{"compound": "NiIrP", "space_group": "F-43m", "method": "r2SCAN", "volume [Å³/atom]": 13}